DFT results

Within PBE0-D3(BJ)//ωB97X-D3(BJ), the gas-phase dissociation C5Me5 → C9H12 (SMILES CC1=C(C)C(C)=C(C)[C]1) + CH3 (parent molecule: pentamethylcyclopentadienyl radical) (remark: not checked against measurements) is found to have a bond dissociation energy at 0 K of 4.45 eV.